Computed values

Fe₄Pd₄Co₅ (space group I4/m) / PBEsol / magnetization M 1.6 μB/atom
Ce₂AsCl₂I (space group P4mm), +3% uniaxial deformation along [001], cell otherwise fixed / LAK / magnetization M 0.3 μB/atom